Calculated properties

compound & symmetry & method & magnetic moment per atom [μ_B/atom] \\
\hline
PdFeSb$_{6}$ & C2/m & r2SCAN meta-GGA & 0.00 \\